Simulation summary

## Ag1 Cu2 Pd3 (P4/mmm, no. 123), neutral hydrogen at an interstitial site, 24-atom cell, from the pure elements
r2SCAN+SOC results
defect formation energy: -0.1 eV